MACE-MPA-0 (machine-learned potential) gives NaLi7B4O10 (P1) (remark: doubtful: the cell and its end members may not have kept one structure) an energy of mixing from Na4B2O5 and Li4B2O5 in the C2/c structure of 7.021 meV/atom.